DFT results

formula  symmetry  theory  resistivity times mean free path along worst axis [×10⁻¹⁶ Ω m²]
Ba6Au5  Immm  r2SCAN  24.7
Ti6Ir2In  C2/m  r2SCAN  34.5